Calculated properties

| Formula | Space group | Case | Theory | Remark | Result | observed |
|---|---|---|---|---|---|---|
| antifluorite Li2Te | - | -1.5% axial strain in the [001] direction | PBEsol | - | crystal density 3.531 g cm⁻³; average nearest-neighbor distance 2.785 angstrom; minimum first-shell distance around Li 2.785 angstrom; longest Li–neighbour distance in the first coordination sphere 2.785 angstrom; mean lateral strain ε_lat 0.397 % | unstrained Li2Te (fluorite, Fm-3m): density = 3.39 g/cm³ (X-ray) |
| CuAlC2O6 | #148 | biaxial ε∥ = -1.5%, (0001) plane | MACE-MPA-0 (machine-learned potential) | - | ΔE vs. the undeformed cell 3.682 meV/atom; average of the two in-plane principal stresses (tension taken as positive) -4.137 GPa | - |
| BaPbTi2O6 | #225 | - | GLLB-SC | - | computed energy band gap 3.49 eV | - |
| Ta4CN | #157 | biaxial ε∥ = -1%, (0001) plane | PBEsol | - | density of states N(E) averaged over approximately EF ± 0.4 eV 0.328 states/eV per atom; ΔE vs. the undeformed cell 4.937 meV/atom; average of the two in-plane principal stresses (tension taken as positive) -5.563 GPa | - |
| Al2SbAs | P-4m2 | - | PBE | without LO-TO splitting | highest optical phonon frequency at Γ 348 cm^-1 | - |
| CuBiPCl | Pmn21 | - | PW91 | without LO-TO splitting | highest optical phonon frequency at Γ 349 cm^-1 | - |
| CaSrO2 | P4/mmm | - | PBEsol | - | E_form -2.90 eV per atom | - |
| Ti5CN4 | Immm | -0.8% uniaxial strain along [001] | GFN1-xTB (tight binding) | - | ΔE vs. the undeformed cell 0.450 meV/atom; uniaxial stress (tension positive) -2.341 GPa | - |